Relaxed structures from a DFT study of the reaction O-Ti(NMe2)3* + H2O → O-Ti(NMe2)2(OH)* + HNMe2 (co-reactant's ligand exchange; following O-H* + Ti(NMe2)4 → O-Ti(NMe2)3* + HNMe2; the grafted Ti is bonded to two O of the surface) on hydroxylated monoclinic ZrO2(-111), with 4.5 bridging OH per nm²

They can include metastable forms, forms that only their symmetry keeps from distorting, and reference structures, such as a clean host or a free molecule. Many lattices were held, and may come from another functional. Learned potentials proposed many of the starting structures, and made any amorphous part.

A slab (6 C, 29 H, 3 N, 78 O, 1 Ti and 36 Zr atoms), relaxed in r2SCAN+rVV10 with the first 45 atoms held:
153
Lattice="11.9703 0 0 -4.9808 11.1149 0 0 0 27.5" pbc="T T F"
H 0.136 2.003 6.001
H 6.455 5.707 6.001
H 0.808 9.414 6
H 7.439 2.711 6.131
H 1.79 6.416 6.131
H -3.862 10.115 6.135
O -0.314 2.757 6.399
O 6.005 6.461 6.4
O 0.357 10.167 6.4
O 7.946 3.331 6.665
O 2.297 7.037 6.664
O -3.355 10.739 6.665
O 10.665 0.424 7.316
O 5.014 4.129 7.315
O -0.636 7.834 7.316
O 4.149 0.677 7.63
O 8.146 0.699 7.563
Zr 9.684 2.355 7.648
O -1.501 4.382 7.631
O 2.496 4.404 7.561
Zr 4.033 6.059 7.648
O -3.155 8.109 7.562
O 4.819 8.087 7.63
Zr -1.617 9.764 7.647
Zr 3.741 2.632 8.046
Zr -1.91 6.337 8.046
Zr 4.411 10.042 8.046
Zr 6.226 0.108 8.101
Zr 0.575 3.813 8.1
Zr 6.894 7.518 8.101
O 1.751 2.014 8.175
O 8.07 5.719 8.178
O 2.42 9.424 8.178
Zr 0.501 0.4 8.405
Zr 6.821 4.106 8.405
Zr 1.17 7.811 8.405
O 5.89 2.14 8.743
O 0.24 5.845 8.743
O 6.559 9.55 8.743
O -0.659 2.231 9.026
O 5.661 5.936 9.027
O 0.01 9.641 9.027
O 8.57 3.07 9.241
O 2.919 6.775 9.241
O -2.731 10.48 9.241
O 3.794 3.009 9.98
O -1.863 6.696 9.994
O 4.471 10.427 9.997
O 6.689 0.186 10.319
O 1.02 3.902 10.309
O 7.356 7.596 10.34
O 0.244 0.316 10.548
O 6.57 4.019 10.545
O 0.914 7.726 10.546
Zr 5.563 2.025 10.841
Zr -0.093 5.734 10.84
Zr 6.214 9.457 10.887
O 4.25 0.468 11.035
O 4.919 7.873 11.029
O -1.408 4.165 11.071
Zr -0.275 2.336 11.173
Zr 6.041 6.038 11.167
Zr 0.395 9.749 11.163
Zr 8.616 3.532 11.286
Zr 2.97 7.263 11.257
Zr -2.68 10.961 11.25
O 9.748 1.73 11.441
O 4.083 5.443 11.39
O -1.571 9.131 11.395
Zr 8.458 0.141 11.611
Zr 2.774 3.876 11.566
Zr -2.879 7.565 11.595
O 1.79 1.88 11.859
O 8.101 5.54 11.927
O 2.462 9.291 11.892
O 7.297 1.98 12.099
O 1.639 5.697 12.106
O -3.995 9.411 12.13
O 4.557 2.964 12.407
O -1.098 6.609 12.44
O 5.232 10.304 12.489
O -0.216 2.79 13.208
O 6.078 6.481 13.202
O 0.421 10.15 13.179
O 3.312 7.331 13.381
O -2.321 11.077 13.388
O 8.927 3.598 13.541
O 8.155 0.067 13.73
O 2.443 3.753 13.671
O -3.232 7.45 13.692
Zr 1.533 1.771 13.999
Zr 2.167 9.182 14.015
Zr 7.813 5.463 14.057
O 0.257 0.185 14.327
Zr 2.143 5.796 14.319
O 0.942 7.588 14.34
Zr -3.546 9.495 14.317
Zr 7.65 2.008 14.358
Zr 4.555 3.248 14.362
Zr -1.059 6.982 14.372
O 5.676 1.424 14.501
O 6.585 3.847 14.517
Zr 5.266 10.68 14.552
Zr -1.245 3.642 14.815
O 4.174 5.226 14.787
Zr 4.96 7.238 14.782
O -1.48 8.914 14.775
Zr -0.697 10.955 14.769
O 0.199 5.21 14.861
O 6.509 8.897 14.872
O 3.981 9.114 15.027
O 9.824 1.658 15.077
O -2.33 5.476 15.082
O 3.289 1.788 15.157
O 0.521 2.606 15.725
O 1.101 10.097 15.743
O 6.7 6.324 15.78
O 3.017 6.832 16.047
O -2.584 10.55 16.023
H 1.613 10.827 16.137
H 1.071 3.212 16.233
H 7.197 7.015 16.233
H 1.987 0.221 16.402
O 7.623 1.533 16.405
H 2.553 7.589 16.427
H 8.048 4.22 16.886
N 5.21 10.835 16.948
H 0.034 0.802 17.003
Ti 9.244 1.549 17.087
N 10.043 3.481 17.115
H 7.2 10.171 17.251
H 3.527 9.653 17.428
C 8.92 4.344 17.533
H 9.207 5.402 17.498
H 5.076 8.795 17.512
C 6.563 11.038 17.471
C 4.577 9.76 17.707
H -0.322 4.685 17.825
H -0.082 2.937 18.023
C -0.828 3.734 18.055
H 11.544 0.052 18.562
H 6.767 1.336 18.629
H 8.613 4.093 18.558
H 4.635 9.955 18.786
N 8.838 1.443 18.981
H -1.205 3.805 19.083
C 7.472 1.303 19.459
H 10.784 1.568 19.791
H 7.336 0.351 19.998
C 9.748 1.436 20.106
H 7.217 2.109 20.166
H 9.686 0.491 20.671
H 9.51 2.244 20.817

A slab (6 C, 29 H, 3 N, 78 O, 1 Ti and 36 Zr atoms), relaxed in r2SCAN+rVV10 with the first 45 atoms held:
153
Lattice="11.9703 0 0 -4.9808 11.1149 0 0 0 27.5" pbc="T T F"
H 0.136 2.003 6.001
H 6.455 5.707 6.001
H 0.808 9.414 6
H 7.439 2.71 6.131
H 1.79 6.416 6.131
H -3.862 10.115 6.135
O -0.314 2.757 6.399
O 6.005 6.461 6.4
O 0.357 10.167 6.4
O 7.946 3.331 6.665
O 2.297 7.037 6.664
O -3.355 10.739 6.665
O 10.665 0.424 7.316
O 5.014 4.129 7.315
O -0.636 7.834 7.316
O 4.15 0.677 7.63
O 8.146 0.699 7.563
Zr 9.684 2.355 7.648
O -1.501 4.382 7.631
O 2.496 4.404 7.561
Zr 4.033 6.059 7.648
O -3.154 8.109 7.562
O 4.819 8.087 7.63
Zr -1.617 9.764 7.648
Zr 3.741 2.632 8.046
Zr -1.91 6.337 8.046
Zr 4.411 10.042 8.046
Zr 6.226 0.108 8.101
Zr 0.575 3.813 8.1
Zr 6.894 7.518 8.101
O 1.75 2.014 8.175
O 8.07 5.719 8.178
O 2.42 9.424 8.178
Zr 0.501 0.4 8.405
Zr 6.821 4.106 8.405
Zr 1.17 7.811 8.405
O 5.89 2.14 8.743
O 0.24 5.845 8.743
O 6.559 9.55 8.743
O -0.659 2.231 9.026
O 5.661 5.936 9.027
O 0.01 9.641 9.027
O 8.57 3.07 9.241
O 2.919 6.775 9.241
O -2.731 10.48 9.24
O 3.794 3.009 9.98
O -1.863 6.696 9.994
O 4.471 10.427 9.997
O 6.689 0.186 10.318
O 1.02 3.903 10.309
O 7.356 7.596 10.34
O 0.243 0.316 10.548
O 6.569 4.019 10.545
O 0.914 7.726 10.546
Zr 5.563 2.025 10.841
Zr -0.093 5.734 10.84
Zr 6.214 9.457 10.887
O 4.25 0.468 11.035
O 4.919 7.873 11.029
O -1.408 4.165 11.071
Zr -0.276 2.337 11.172
Zr 6.041 6.038 11.166
Zr 0.395 9.748 11.162
Zr 8.616 3.532 11.286
Zr 2.97 7.262 11.257
Zr -2.68 10.961 11.25
O 9.748 1.73 11.441
O 4.083 5.442 11.389
O -1.572 9.131 11.393
Zr 8.458 0.142 11.611
Zr 2.774 3.875 11.566
Zr -2.879 7.565 11.595
O 1.79 1.879 11.859
O 8.1 5.54 11.926
O 2.462 9.291 11.892
O 7.296 1.98 12.099
O 1.64 5.696 12.106
O -3.995 9.411 12.13
O 4.556 2.963 12.408
O -1.098 6.609 12.44
O 5.231 10.304 12.489
O -0.217 2.79 13.207
O 6.078 6.48 13.202
O 0.42 10.15 13.179
O 3.312 7.331 13.381
O -2.323 11.076 13.389
O 8.926 3.597 13.54
O 8.154 0.067 13.73
O 2.441 3.752 13.671
O -3.233 7.45 13.693
Zr 1.531 1.77 13.999
Zr 2.166 9.182 14.014
Zr 7.812 5.462 14.057
O 0.254 0.185 14.327
Zr 2.142 5.795 14.318
O 0.942 7.587 14.34
Zr -3.55 9.494 14.317
Zr 7.648 2.008 14.357
Zr 4.553 3.246 14.362
Zr -1.059 6.982 14.372
O 5.675 1.423 14.5
O 6.583 3.846 14.515
Zr 5.263 10.68 14.552
Zr -1.246 3.642 14.815
O 4.172 5.225 14.785
Zr 4.959 7.238 14.782
O -1.482 8.913 14.777
Zr -0.699 10.953 14.768
O 0.198 5.209 14.861
O 6.506 8.897 14.872
O 3.979 9.114 15.027
O 9.82 1.659 15.08
O -2.331 5.475 15.081
O 3.288 1.786 15.157
O 0.519 2.606 15.725
O 1.099 10.097 15.743
O 6.699 6.322 15.779
O 3.018 6.832 16.047
O -2.588 10.548 16.023
H 1.611 10.827 16.136
H 1.069 3.212 16.232
H 7.197 7.009 16.237
H 1.983 0.22 16.402
O 7.618 1.536 16.406
H 2.556 7.59 16.426
H 8.044 4.221 16.885
N 5.203 10.835 16.95
H 0.027 0.803 17.009
Ti 9.238 1.55 17.088
N 10.038 3.481 17.116
H 7.194 10.172 17.256
H 3.519 9.653 17.423
C 8.916 4.345 17.533
H 9.204 5.402 17.497
H 5.067 8.795 17.51
C 6.556 11.039 17.475
C 4.568 9.759 17.705
H -0.324 4.682 17.821
H -0.089 2.934 18.024
C -0.832 3.733 18.054
H 11.533 0.052 18.567
H 6.76 1.333 18.626
H 8.608 4.095 18.558
H 4.623 9.952 18.785
N 8.829 1.444 18.984
H -1.209 3.808 19.082
C 7.463 1.3 19.458
H 10.773 1.572 19.797
H 7.327 0.347 19.995
C 9.736 1.436 20.11
H 7.204 2.105 20.166
H 9.676 0.49 20.674
H 9.495 2.243 20.822

A slab (6 C, 31 H, 3 N, 79 O, 1 Ti and 36 Zr atoms), relaxed in r2SCAN+rVV10 with the first 45 atoms held:
156
Lattice="11.9703 0 0 -4.9808 11.1149 0 0 0 27.5" pbc="T T F"
H 0.136 2.003 6.001
H 6.455 5.707 6.001
H 0.808 9.414 6
H 7.439 2.71 6.131
H 1.79 6.416 6.131
H -3.862 10.115 6.135
O -0.314 2.757 6.399
O 6.005 6.461 6.4
O 0.357 10.167 6.4
O 7.946 3.331 6.665
O 2.297 7.037 6.664
O -3.355 10.739 6.665
O 10.665 0.424 7.316
O 5.014 4.129 7.315
O -0.636 7.834 7.316
O 4.15 0.677 7.63
O 8.146 0.699 7.563
Zr 9.684 2.355 7.648
O -1.501 4.382 7.631
O 2.496 4.404 7.561
Zr 4.033 6.059 7.648
O -3.154 8.109 7.562
O 4.819 8.087 7.63
Zr -1.617 9.764 7.648
Zr 3.741 2.632 8.046
Zr -1.91 6.337 8.046
Zr 4.411 10.042 8.046
Zr 6.226 0.108 8.101
Zr 0.575 3.813 8.1
Zr 6.894 7.518 8.101
O 1.75 2.014 8.175
O 8.07 5.719 8.178
O 2.42 9.424 8.178
Zr 0.501 0.4 8.405
Zr 6.821 4.106 8.405
Zr 1.17 7.811 8.405
O 5.89 2.14 8.743
O 0.24 5.845 8.743
O 6.559 9.55 8.743
O -0.659 2.231 9.026
O 5.661 5.936 9.027
O 0.01 9.641 9.027
O 8.57 3.07 9.241
O 2.919 6.775 9.241
O -2.731 10.48 9.24
O 3.792 3.003 9.979
O -1.865 6.698 9.993
O 4.476 10.428 9.996
O 6.687 0.191 10.321
O 1.016 3.899 10.307
O 7.357 7.596 10.34
O 6.572 4.02 10.544
O 0.908 7.725 10.546
O 0.244 0.314 10.55
Zr 5.56 2.025 10.84
Zr -0.096 5.737 10.839
Zr 6.219 9.456 10.886
O 4.249 0.468 11.044
O 4.922 7.873 11.028
O -1.41 4.164 11.068
Zr -0.278 2.335 11.171
Zr 6.04 6.038 11.165
Zr 2.969 7.26 11.246
Zr 0.392 9.753 11.18
Zr 8.617 3.534 11.283
Zr -2.678 10.957 11.261
O 9.745 1.73 11.437
O 4.083 5.442 11.379
O -1.573 9.128 11.398
Zr 8.457 0.141 11.603
Zr 2.771 3.878 11.558
Zr -2.88 7.563 11.597
O 1.787 1.876 11.861
O 8.1 5.541 11.931
O 2.473 9.288 11.862
O 7.295 1.983 12.102
O 1.638 5.696 12.095
O -3.995 9.41 12.134
O 4.559 2.979 12.397
O -1.109 6.6 12.44
O 5.235 10.306 12.491
O -0.235 2.786 13.212
O 6.078 6.476 13.204
O 0.428 10.14 13.196
O 3.321 7.318 13.369
O -2.311 11.068 13.415
O 8.924 3.592 13.54
O 8.154 0.058 13.72
O 2.432 3.762 13.654
O -3.223 7.456 13.701
Zr 1.528 1.766 13.994
Zr 2.18 9.151 13.977
Zr 7.811 5.459 14.06
O 0.25 0.185 14.329
Zr 7.638 2.002 14.334
Zr 4.543 3.253 14.349
Zr 2.13 5.787 14.31
O 0.934 7.561 14.282
Zr -3.532 9.501 14.327
Zr -1.063 6.983 14.373
O 5.67 1.42 14.475
O 6.583 3.843 14.527
Zr 5.266 10.669 14.543
Zr -1.253 3.636 14.821
O 4.164 5.223 14.797
Zr 4.956 7.23 14.78
O -1.471 8.909 14.834
O 0.187 5.204 14.875
O 6.515 8.901 14.883
Zr -0.683 10.964 14.864
O 3.994 9.105 15.019
O 9.773 1.647 15.104
O 3.268 1.816 15.12
O -2.337 5.469 15.088
O 0.503 2.597 15.727
O 1.194 9.968 15.713
O 6.7 6.325 15.784
O 2.991 6.847 16.032
O -2.604 10.558 16.043
H 1.752 10.662 16.1
H 1.052 3.196 16.243
H 7.195 7.038 16.206
H 1.989 0.241 16.421
O 7.537 1.514 16.42
H 2.526 7.615 16.387
H 5.749 1.118 16.903
H 8.039 4.263 16.913
H 0.04 0.756 16.989
N 5.184 10.85 17.002
O 4.856 0.729 17.058
Ti 9.183 1.531 17.092
N 10.002 3.448 17.129
H 7.16 10.115 17.191
H 9.244 5.399 17.52
H 5.063 8.798 17.51
H 3.511 9.642 17.453
C 6.567 10.998 17.462
C 8.919 4.351 17.557
H 5.008 0.001 17.674
C 4.559 9.752 17.735
H -0.166 2.764 18.026
H -0.332 4.527 17.957
C -0.882 3.585 18.107
H 8.611 4.114 18.584
H 6.633 11.102 18.555
H 6.715 2.057 18.652
H 4.619 9.913 18.82
N 8.712 1.483 18.987
H -1.281 3.593 19.13
C 7.367 1.74 19.465
H 10.62 1.101 19.805
H 6.93 0.845 19.941
C 9.583 1.241 20.116
H 7.361 2.535 20.229
H 9.278 0.344 20.681
H 9.562 2.084 20.827

A slab (6 C, 31 H, 3 N, 79 O, 1 Ti and 36 Zr atoms), relaxed in r2SCAN+rVV10 with the first 45 atoms held:
156
Lattice="11.9703 0 0 -4.9808 11.1149 0 0 0 27.5" pbc="T T F"
H 0.136 2.003 6.001
H 6.455 5.707 6.001
H 0.808 9.414 6
H 7.439 2.71 6.131
H 1.79 6.416 6.131
H -3.862 10.115 6.135
O -0.314 2.757 6.399
O 6.005 6.461 6.4
O 0.357 10.167 6.4
O 7.946 3.331 6.665
O 2.297 7.037 6.664
O -3.355 10.739 6.665
O 10.665 0.424 7.316
O 5.014 4.129 7.315
O -0.636 7.834 7.316
O 4.15 0.677 7.63
O 8.146 0.699 7.563
Zr 9.684 2.355 7.648
O -1.501 4.382 7.631
O 2.496 4.404 7.561
Zr 4.033 6.059 7.648
O -3.154 8.109 7.562
O 4.819 8.087 7.63
Zr -1.617 9.764 7.648
Zr 3.741 2.632 8.046
Zr -1.91 6.337 8.046
Zr 4.411 10.042 8.046
Zr 6.226 0.108 8.101
Zr 0.575 3.813 8.1
Zr 6.894 7.518 8.101
O 1.75 2.014 8.175
O 8.07 5.719 8.178
O 2.42 9.424 8.178
Zr 0.501 0.4 8.405
Zr 6.821 4.106 8.405
Zr 1.17 7.811 8.405
O 5.89 2.14 8.743
O 0.24 5.845 8.743
O 6.559 9.55 8.743
O -0.659 2.231 9.026
O 5.661 5.936 9.027
O 0.01 9.641 9.027
O 8.57 3.07 9.241
O 2.919 6.775 9.241
O -2.731 10.48 9.24
O 3.806 3.031 9.973
O -1.855 6.72 9.987
O 4.471 10.435 10.002
O 6.694 0.191 10.319
O 1.023 3.903 10.303
O 7.353 7.605 10.334
O 0.239 0.314 10.547
O 6.567 4.019 10.549
O 0.917 7.734 10.546
Zr 5.567 2.022 10.836
Zr -0.091 5.739 10.836
Zr 6.208 9.46 10.893
O 4.243 0.462 10.985
O -1.409 4.169 11.028
O 4.911 7.873 11.002
Zr -0.284 2.34 11.162
Zr 6.043 6.043 11.172
Zr 0.396 9.76 11.161
Zr -2.678 10.961 11.248
Zr 8.617 3.548 11.282
Zr 2.972 7.27 11.259
O 9.749 1.735 11.447
O 4.097 5.433 11.428
O -1.557 9.133 11.42
Zr 8.464 0.147 11.628
Zr 2.771 3.871 11.552
Zr -2.884 7.569 11.584
O 1.779 1.881 11.844
O 8.106 5.565 11.905
O 2.456 9.301 11.9
O 7.3 1.98 12.097
O 1.646 5.7 12.089
O -3.994 9.411 12.127
O 4.494 2.848 12.413
O -1.121 6.579 12.434
O 5.224 10.292 12.513
O -0.213 2.834 13.2
O 6.106 6.584 13.189
O 0.459 10.287 13.176
O 3.341 7.347 13.378
O -2.311 11.074 13.382
O 8.998 3.634 13.496
O 2.45 3.773 13.663
O -3.217 7.459 13.694
O 8.175 0.116 13.763
Zr 1.549 1.768 13.971
Zr 7.837 5.474 14.041
Zr 2.176 9.205 14.024
O 6.518 3.908 14.07
O 0.934 7.598 14.198
O 0.26 0.19 14.306
Zr 7.659 2.11 14.318
Zr 4.55 3.283 14.34
Zr 2.145 5.813 14.296
Zr -3.539 9.504 14.315
Zr -1.059 7 14.357
Zr 5.268 10.677 14.593
O 5.755 1.525 14.814
Zr -1.205 3.676 14.811
O 4.18 5.241 14.804
Zr 4.978 7.253 14.767
O -1.466 8.935 14.753
Zr -0.675 10.961 14.781
O 0.21 5.244 14.875
O 6.516 8.912 14.917
O 9.875 1.653 15.106
O 3.298 1.774 15.118
O -2.312 5.484 15.102
O 3.981 9.119 15.059
O 0.566 2.623 15.668
O 1.047 9.967 15.722
O 6.697 6.26 15.76
O 2.951 6.846 16.031
O -2.576 10.548 16.025
O 8.028 2.969 16.18
H 1.119 3.194 16.208
H 1.673 10.537 16.245
H 7.212 6.873 16.297
H 1.986 0.217 16.398
H 2.481 7.6 16.409
H 6.832 1.187 16.728
O 7.599 0.617 16.878
H 0.079 0.832 16.897
Ti 9.194 1.828 16.919
N 5.202 10.977 17.019
H 8.692 4.787 17.335
H 7.166 10.221 17.3
N 10.377 3.498 17.361
C 11.567 0.028 17.46
H 3.584 9.729 17.538
H 5.171 8.936 17.59
H -1.733 5.593 17.687
C 9.647 4.679 17.845
C 4.633 9.88 17.786
H 0.319 4.286 17.852
H 0.185 2.52 18.014
C -0.351 3.457 18.138
H 11.644 0.257 18.539
H 6.66 2.222 18.668
H 9.472 4.601 18.931
H 4.723 10.054 18.876
H 8.344 0.651 19.025
N 8.624 1.624 19.141
H -0.555 3.594 19.209
C 7.401 2.388 19.448
H 7.637 3.452 19.481
H 10.492 1.172 20.006
C 9.581 1.72 20.248
H 6.98 2.088 20.417
H 9.837 2.767 20.412
H 9.159 1.319 21.179

A slab (6 C, 31 H, 3 N, 79 O, 1 Ti and 36 Zr atoms), relaxed in r2SCAN+rVV10 with the first 45 atoms held:
156
Lattice="11.9703 0 0 -4.9808 11.1149 0 0 0 27.5" pbc="T T F"
H 0.136 2.003 6.001
H 6.455 5.707 6.001
H 0.808 9.414 6
H 7.439 2.71 6.131
H 1.79 6.416 6.131
H -3.862 10.115 6.135
O -0.314 2.757 6.399
O 6.005 6.461 6.4
O 0.357 10.167 6.4
O 7.946 3.331 6.665
O 2.297 7.037 6.664
O -3.355 10.739 6.665
O 10.665 0.424 7.316
O 5.014 4.129 7.315
O -0.636 7.834 7.316
O 4.15 0.677 7.63
O 8.146 0.699 7.563
Zr 9.684 2.355 7.648
O -1.501 4.382 7.631
O 2.496 4.404 7.561
Zr 4.033 6.059 7.648
O -3.154 8.109 7.562
O 4.819 8.087 7.63
Zr -1.617 9.764 7.648
Zr 3.741 2.632 8.046
Zr -1.91 6.337 8.046
Zr 4.411 10.042 8.046
Zr 6.226 0.108 8.101
Zr 0.575 3.813 8.1
Zr 6.894 7.518 8.101
O 1.75 2.014 8.175
O 8.07 5.719 8.178
O 2.42 9.424 8.178
Zr 0.501 0.4 8.405
Zr 6.821 4.106 8.405
Zr 1.17 7.811 8.405
O 5.89 2.14 8.743
O 0.24 5.845 8.743
O 6.559 9.55 8.743
O -0.659 2.231 9.026
O 5.661 5.936 9.027
O 0.01 9.641 9.027
O 8.57 3.07 9.241
O 2.919 6.775 9.241
O -2.731 10.48 9.24
O 3.793 3.017 9.982
O -1.857 6.7 9.992
O 4.474 10.433 9.996
O 6.686 0.187 10.32
O 1.028 3.904 10.315
O 7.356 7.6 10.333
O 0.242 0.316 10.548
O 6.57 4.021 10.546
O 0.916 7.725 10.547
Zr -0.085 5.732 10.841
Zr 5.549 2.035 10.857
Zr 6.215 9.456 10.887
O 4.244 0.465 11.03
O 4.914 7.876 11.012
O -1.404 4.167 11.056
Zr -0.271 2.34 11.168
Zr 6.041 6.041 11.162
Zr 0.395 9.753 11.157
Zr -2.682 10.959 11.25
Zr 8.622 3.534 11.275
Zr 2.971 7.263 11.253
O 9.752 1.729 11.439
O 4.089 5.447 11.401
O -1.571 9.132 11.392
Zr 8.459 0.14 11.602
Zr 2.793 3.866 11.59
Zr -2.877 7.57 11.585
O 1.787 1.877 11.863
O 8.109 5.549 11.904
O 2.459 9.297 11.888
O 7.306 1.978 12.087
O 1.647 5.694 12.116
O -4.002 9.407 12.128
O 4.539 2.936 12.43
O -1.098 6.605 12.441
O 5.221 10.296 12.497
O -0.219 2.796 13.207
O 6.105 6.542 13.186
O 0.419 10.16 13.177
O 3.307 7.354 13.375
O -2.339 11.058 13.387
O 8.966 3.613 13.515
O 8.151 0.079 13.736
O 2.435 3.746 13.706
O -3.226 7.454 13.688
Zr 1.526 1.758 13.995
Zr 7.827 5.469 14.016
Zr 2.16 9.188 14.009
O 0.235 0.179 14.329
Zr 7.649 2.037 14.302
O 6.587 3.866 14.308
Zr 2.144 5.802 14.312
O 0.94 7.593 14.339
Zr -3.56 9.487 14.325
Zr 4.536 3.25 14.441
Zr -1.061 6.985 14.372
O 5.686 1.424 14.522
Zr 5.246 10.69 14.558
O 4.18 5.259 14.722
Zr -1.233 3.651 14.809
Zr 4.958 7.258 14.752
O -1.482 8.913 14.78
Zr -0.709 10.954 14.761
O 0.196 5.216 14.866
O 6.496 8.89 14.897
O 3.967 9.124 15.032
O 3.268 1.74 15.145
O 9.789 1.677 15.091
O -2.338 5.476 15.086
O 0.514 2.595 15.721
O 6.642 6.222 15.797
O 1.087 10.09 15.75
O 3.029 6.824 16.045
O -2.618 10.526 16.029
H 1.585 10.825 16.143
H 1.074 3.186 16.235
H 7.149 6.843 16.334
H 1.95 0.198 16.403
O 7.568 1.812 16.418
H 2.566 7.576 16.435
H 5.652 4.379 16.647
O 5.283 3.478 16.682
H 6.064 2.883 16.755
H -0.03 0.8 16.992
H 8.175 4.405 16.962
N 5.113 10.887 16.961
Ti 9.201 1.642 17.086
N 10.1 3.511 17.158
H 7.086 10.169 17.258
H 3.41 9.729 17.431
H 4.944 8.855 17.54
C 6.476 11.057 17.474
C 9.054 4.449 17.607
H 9.424 5.482 17.586
C 4.457 9.828 17.722
H -0.173 4.586 17.857
H -0.055 2.824 18.034
C -0.741 3.671 18.086
H 11.471 0.082 18.565
H 6.654 1.453 18.6
H 8.739 4.205 18.631
H 4.504 10.03 18.801
N 8.726 1.519 18.967
H -1.099 3.758 19.119
C 7.356 1.404 19.433
H 10.669 1.554 19.795
H 7.196 0.45 19.962
C 9.625 1.452 20.098
H 7.109 2.209 20.144
H 9.524 0.499 20.643
H 9.411 2.254 20.825

A slab (6 C, 31 H, 3 N, 79 O, 1 Ti and 36 Zr atoms), relaxed in r2SCAN+rVV10 with the first 45 atoms held:
156
Lattice="11.9703 0 0 -4.9808 11.1149 0 0 0 27.5" pbc="T T F"
H 0.136 2.003 6.001
H 6.455 5.707 6.001
H 0.808 9.414 6
H 7.439 2.71 6.131
H 1.79 6.416 6.131
H -3.862 10.115 6.135
O -0.314 2.757 6.399
O 6.005 6.461 6.4
O 0.357 10.167 6.4
O 7.946 3.331 6.665
O 2.297 7.037 6.664
O -3.355 10.739 6.665
O 10.665 0.424 7.316
O 5.014 4.129 7.315
O -0.636 7.834 7.316
O 4.15 0.677 7.63
O 8.146 0.699 7.563
Zr 9.684 2.355 7.648
O -1.501 4.382 7.631
O 2.496 4.404 7.561
Zr 4.033 6.059 7.648
O -3.154 8.109 7.562
O 4.819 8.087 7.63
Zr -1.617 9.764 7.648
Zr 3.741 2.632 8.046
Zr -1.91 6.337 8.046
Zr 4.411 10.042 8.046
Zr 6.226 0.108 8.101
Zr 0.575 3.813 8.1
Zr 6.894 7.518 8.101
O 1.75 2.014 8.175
O 8.07 5.719 8.178
O 2.42 9.424 8.178
Zr 0.501 0.4 8.405
Zr 6.821 4.106 8.405
Zr 1.17 7.811 8.405
O 5.89 2.14 8.743
O 0.24 5.845 8.743
O 6.559 9.55 8.743
O -0.659 2.231 9.026
O 5.661 5.936 9.027
O 0.01 9.641 9.027
O 8.57 3.07 9.241
O 2.919 6.775 9.241
O -2.731 10.48 9.24
O 3.791 3.011 9.986
O -1.859 6.696 9.993
O 4.474 10.431 9.995
O 6.685 0.188 10.321
O 1.028 3.902 10.315
O 7.356 7.599 10.335
O 0.243 0.317 10.548
O 6.57 4.021 10.546
O 0.915 7.722 10.547
Zr -0.085 5.731 10.84
Zr 5.548 2.035 10.859
Zr 6.215 9.456 10.886
O 4.246 0.466 11.038
O 4.916 7.876 11.017
O -1.405 4.167 11.061
Zr -0.272 2.34 11.169
Zr 6.041 6.039 11.163
Zr 0.396 9.748 11.154
Zr -2.683 10.959 11.249
Zr 8.621 3.537 11.277
Zr 2.973 7.261 11.254
O 9.75 1.73 11.438
O 4.086 5.445 11.393
O -1.574 9.131 11.388
Zr 8.459 0.139 11.601
Zr 2.793 3.866 11.594
Zr -2.877 7.567 11.588
O 1.786 1.878 11.868
O 8.104 5.547 11.914
O 2.462 9.293 11.884
O 7.304 1.981 12.09
O 1.646 5.69 12.118
O -4.001 9.409 12.127
O 4.549 2.953 12.437
O -1.096 6.607 12.44
O 5.226 10.3 12.492
O -0.226 2.792 13.209
O 6.09 6.515 13.189
O 0.416 10.132 13.172
O 3.304 7.349 13.376
O -2.339 11.065 13.388
O 8.942 3.607 13.518
O 8.15 0.066 13.729
O 2.435 3.741 13.711
O -3.23 7.454 13.688
Zr 1.525 1.764 14.001
Zr 7.813 5.472 14.038
Zr 2.164 9.178 14.006
O 0.237 0.189 14.334
Zr 7.64 2.023 14.299
Zr 2.142 5.799 14.314
Zr -3.562 9.489 14.319
O 6.588 3.855 14.433
Zr -1.06 6.981 14.371
O 0.94 7.587 14.35
O 5.678 1.401 14.459
Zr 4.549 3.253 14.451
Zr 5.248 10.683 14.553
O 4.176 5.254 14.729
Zr -0.706 10.942 14.744
Zr -1.249 3.646 14.806
Zr 4.959 7.245 14.771
O -1.483 8.911 14.776
O 0.193 5.207 14.867
O 6.495 8.906 14.884
O 3.971 9.117 15.034
O 9.775 1.671 15.09
O -2.336 5.475 15.079
O 3.268 1.742 15.171
O 0.502 2.602 15.73
O 1.091 10.096 15.746
O 6.696 6.313 15.763
O 3.025 6.822 16.046
O -2.619 10.521 16.03
H 1.602 10.835 16.117
H 1.043 3.235 16.212
H 7.195 6.98 16.249
H 1.934 0.191 16.391
O 7.542 1.7 16.412
H 2.562 7.577 16.431
H 6.044 2.631 16.757
O 5.164 3.085 16.759
H 8.072 4.312 16.914
H -0.038 0.83 17.001
N 5.128 10.875 16.956
Ti 9.187 1.609 17.08
H 4.547 2.437 17.12
N 10.039 3.499 17.141
H 7.114 10.202 17.272
H 3.442 9.695 17.427
H 9.276 5.448 17.52
H 4.989 8.841 17.534
C 6.483 11.077 17.48
C 8.948 4.402 17.56
C 4.488 9.806 17.717
H -0.286 4.663 17.818
H -0.092 2.912 18.035
C -0.815 3.729 18.067
H 11.462 0.106 18.571
H 6.675 1.231 18.603
H 8.634 4.166 18.586
H 4.535 10.009 18.796
N 8.731 1.474 18.966
H -1.179 3.825 19.098
C 7.376 1.256 19.437
H 10.669 1.648 19.786
H 7.293 0.302 19.984
C 9.636 1.478 20.095
H 7.063 2.052 20.133
H 9.603 0.523 20.647
H 9.37 2.268 20.817
